At the DFT-r2SCAN level, V3Ru4Zn (Pmmm) shows a mean atomic volume of 13.3 Å^3/atom.

According to r2SCAN+rVV10, Sr7Br2Cl12 (No. 174) has an average Bader charge of Sr of 1.64 e, an average Bader charge of Br of -0.83 e and an average Bader charge of Cl of -0.82 e.

At the r2SCAN+rVV10 level, C22H17N (No. 5) shows a Pugh ratio (K/G) of 3.59, a longitudinal sound velocity vL of 3.54 km s⁻¹, a transverse elastic wave velocity vt of 1.60 km s⁻¹, an average speed of sound of 1.80 km s⁻¹, a θ_Debye of 255 K and a minimal lattice thermal conductivity (k_min) of 0.85 W m-1 K-1.

At the DFT-r2SCAN level, AgInGa11 (C2/m) shows a mean atomic volume of 19.5 Å^3/atom.

According to DFT-r2SCAN, La3Ge5 (No. 63) has a Ge–Ge nearest-neighbor distance of 2.66 angstrom and a La–Ge nearest-neighbor distance of 3.04 angstrom.

According to r2SCAN+rVV10, C4H10Cl2N10Zn (No. 15) has a formation energy of -0.20 eV per atom.

According to DFT-r2SCAN, palladium selenate (No. 15) has a hole effective mass along [001] of 3.6 m_e, a mh* (∥ b) of 6.8 m_e and a mh* normal to the bc plane of 12 m_e.

At the DFT-r2SCAN level, MoPd2Pt (No. 139) shows a CIELAB lightness of 85, a CIELAB a* of 2, a b* coordinate in CIELAB colour space of -3 and a CIELAB chroma C* of 3.

According to DFT-r2SCAN, VFeAlC (P-3m1) has a calculated band gap of 0.00 eV.

At the DFT-r2SCAN level, HfZrAs2Se2 (Imm2) shows an absorption cross section per unit volume of a small sphere in water from 400 to 700 nm of 9.7 μm²/μm³ and an absorption cross section per unit volume of a small sphere in water from 700 to 1350 nm of 5.8 μm²/μm³.

At the r2SCAN+rVV10 level, beta-neptunium tribromide shows an average QTAIM atomic volume of Np of 21.1 Å3 and an average QTAIM atomic volume of Br of 32.7 Å3.

At the r2SCAN+rVV10 level, SnO (Pbcm) shows an elastic tensor component C11 of 40.3 GPa, an elastic tensor component C12 of 0.7 GPa, an elastic tensor component C13 of 8.0 GPa, an elastic tensor component C22 of 74.7 GPa, an elastic tensor component C23 of 29.9 GPa and an elastic tensor component C33 of 112 GPa.

According to DFT-HSE06, Sc4TeS2 (No. 63) has a calculated band gap of 0.00 eV.

At the DFT-r2SCAN level, bismuth niobate (No. 15) shows an electron band mass of 0.63 m_e.

At the r2SCAN+rVV10 level, Ba3NI3 (No. 12) shows a mean atomic volume of 40.2 Å^3/atom.

According to DFT-r2SCAN, Cu3Ga3SiSe8 (P-4) has a mean atomic volume of 22.4 Å^3/atom.

According to DFT-HSE06, LaScGe2O7 (No. 5) has a calculated band gap of 5.77 eV.

According to DFT-r2SCAN, KH3Se2O8 (No. 14) has a r2SCAN-calculated gap in the absence of spin-orbit effects of 4.50 eV.

At the DFT-r2SCAN level, RhPd2PtGa2 (No. 26) shows a 4s-projected electron count per Ga site in the occupied bands of 1.1, an occupied Ga 4s band center relative to the Fermi level of -7.27 eV, a 4p-projected electron count per Ga site in the occupied bands of 2.1 and an occupied Ga 4p band center relative to the Fermi level of -4.06 eV.

At the DFT-r2SCAN level, Pt2TiIn (Pmmn) shows a mean atomic volume of 16.4 Å^3/atom.

At the r2SCAN+rVV10 level, BaSbTe3 (No. 19) shows an a-axis electron effective mass of 0.14 m_e, an electron effective mass along c of 0.31 m_e and an effective electron mass in the b direction of 3.5 m_e.

According to DFT-r2SCAN, Hf2MnPt (No. 123) has a formation energy of -0.60 eV per atom.

At the DFT-r2SCAN level, Dy3Cu4Si4 (No. 71) shows an average Bader charge of Dy of 1.54 e, an average Bader charge of Cu of -0.31 e and an average Bader charge of Si of -0.85 e.

At the r2SCAN+U+rVV10 level, Rb2WI2Cl4 (No. 139) shows a W–Cl nearest-neighbor distance of 2.38 angstrom, a W–I nearest-neighbor distance of 2.80 angstrom and a Rb–I nearest-neighbor distance of 3.69 angstrom.